Computed values

We ran r2SCAN+rVV10 on KCeRhS<sub>3</sub> (space group P2<sub>1</sub>/m) and found that its formation energy from the elements is -1.46 eV per atom.

When Rb2SnTe5 (space group I4/mcm) is calculated with r2SCAN+rVV10, the formation energy from the elements is -0.66 eV per atom.